Computed values

r²SCAN+rVV10 with HSE06 band edges predicts that PtSSe on PbI2 (remark: this method failed a lab check: barrier for holes) has a hole barrier from the lower sheet into the upper of -0.790 eV.

r²SCAN+rVV10 with HSE06 band edges predicts that the 2D heterostructure YOBr/WSTe (remark: this method failed a lab check: barrier for holes) has a hole barrier from the lower sheet into the upper of 3.46 eV.

r²SCAN+rVV10 with HSE06 band edges gives the 2D heterostructure Mo0.5W0.5Te2/WSTe (remark: this method failed a lab check: barrier for holes) a hole barrier from the lower sheet into the upper of 0.262 eV.

r²SCAN+rVV10 with HSE06 band edges gives the 2D heterostructure phosphorene/GaTe (remark: this method failed a lab check: barrier for holes) a hole barrier from the lower sheet into the upper of -0.312 eV.

r²SCAN+rVV10 with HSE06 band edges predicts that the 2D heterostructure GaS/In2Se3-oct (remark: this method failed a lab check: barrier for holes) has a hole barrier from the lower sheet into the upper of -0.00457 eV.

r²SCAN+rVV10 with HSE06 band edges gives ZrS2 on PbI2 (remark: this method failed a lab check: barrier for holes) a hole barrier from the lower sheet into the upper of 0.205 eV.

r²SCAN+rVV10 with HSE06 band edges gives the 2D heterostructure ZrS3/ZrNCl (remark: this method failed a lab check: barrier for holes) a hole barrier from the lower sheet into the upper of -0.777 eV.

r²SCAN+rVV10 with HSE06 band edges predicts that HfSe3 on Bi2Te3 (remark: this method failed a lab check: barrier for holes) has a hole barrier from the lower sheet into the upper of 0.0955 eV.

r²SCAN+rVV10 with HSE06 band edges predicts that the 2D heterostructure MoTeSe/PtSeTe (remark: this method failed a lab check: barrier for holes) has a hole barrier from the lower sheet into the upper of 0.849 eV.

r²SCAN+rVV10 with HSE06 band edges gives the 2D heterostructure SnO/WSi2N4 (remark: this method failed a lab check: barrier for holes) a hole barrier from the lower sheet into the upper of 0.367 eV.

r²SCAN+rVV10 with HSE06 band edges gives the 2D heterostructure WSTe/WSeTe (remark: this method failed a lab check: barrier for holes) a hole barrier from the lower sheet into the upper of -0.0398 eV.

r²SCAN+rVV10 with HSE06 band edges gives the 2D heterostructure WTe2/Mo0.5W0.5Se2 (remark: this method failed a lab check: barrier for holes) a hole barrier from the lower sheet into the upper of -0.699 eV.

r²SCAN+rVV10 with HSE06 band edges predicts that BiOBr on MoTe2 (remark: this method failed a lab check: barrier for holes) has a hole barrier from the lower sheet into the upper of 2.84 eV.

r²SCAN+rVV10 with HSE06 band edges predicts that the 2D heterostructure TiNBr/SiH (remark: unreliable, as it has next to no gap; this method failed a lab check: barrier for holes) has a hole barrier from the lower sheet into the upper of 1.06 eV.

r²SCAN+rVV10 with HSE06 band edges gives the 2D heterostructure WTe2/PdS2 (remark: this method failed a lab check: barrier for holes) a hole barrier from the lower sheet into the upper of -1.42 eV.

r²SCAN+rVV10 with HSE06 band edges gives the 2D heterostructure MgCl2/PdS2 (remark: this method failed a lab check: barrier for holes) a hole barrier from the lower sheet into the upper of 3.02 eV.

r²SCAN+rVV10 with HSE06 band edges gives the 2D heterostructure ZrS2/MoTeS (remark: this method failed a lab check: barrier for holes) a hole barrier from the lower sheet into the upper of 0.734 eV.

r²SCAN+rVV10 with HSE06 band edges gives the 2D heterostructure ZrSeS/Mo0.75W0.25Se2 (remark: this method failed a lab check: barrier for holes) a hole barrier from the lower sheet into the upper of 0.664 eV.

r²SCAN+rVV10 with HSE06 band edges gives the 2D heterostructure CdBr2/Mo0.75W0.25Te2 (remark: this method failed a lab check: barrier for holes) a hole barrier from the lower sheet into the upper of 2.92 eV.

r²SCAN+rVV10 with HSE06 band edges predicts that WTe2 on Mo0.25W0.75Se2 (remark: this method failed a lab check: barrier for holes) has a hole barrier from the lower sheet into the upper of -0.610 eV.